First-principles data

TaNb2W5 (I4/mmm), Mo substituting for Ta, 1 in 4
functional: r²SCAN
unit-cell parameter a: 4.535 Å
lattice constant c: 12.82 Å
mean dopant–neighbour distance over the 8 closest atoms: 2.748 Å
relative variation of the volume per atom: -0.338 %